crystal; symmetry; system; measured; functional; remark; result
InSiAsS; R3m, #160; carriers: electrons; -; HSE06 without spin-orbit coupling, at 300 K; -; HSE06 electron DOS effective mass without SOC 1.76 m₀
pyrochlore lutetium titanate; Fd-3m, #227; -; density = 7290 kg/m³; PBEsol; -; "crystallographic density Dx 7.49 g/cm^3; energy relative to the most stable decomposition products 28 meV per atom"
K6CdTl6Pb6(11-20) surface; R-3, #148; -; -; r2SCAN; may be polar; specific surface energy 0.2 J m-2
lithium disilicate; Pbcn, #60; -; -; r2SCAN; -; largest eigenvalue of κ_lat (r2SCAN, phonon BTE, T = 300 K) 9.57 W m⁻¹ K⁻¹
BiAsSe3; Pnma, #62; -; -; Meep, on r²SCAN+rVV10 with the gap of HSE06; -; "365 nm extinction ratio as a wire-grid polarizer 48.1 dB; WGP transmission T (λ = 365 nm) 59 %"
Na5(CN2)2(N3); I4/mmm, #139; -; -; r2SCAN; -; formation energy -0.5 eV atom⁻¹
LuHf3Be4Ge4; P-6m2, #187; -; -; phonons alone in r²SCAN, at 300 K; -; r2SCAN electron mean free path at 300 K 13.6 nm
RbTlGa2Te3; C2/m, #12; -; -; r²SCAN+rVV10; -; "crystallographic density Dx 5.48 g/cm^3; cohesive energy 3.00 eV atom⁻¹"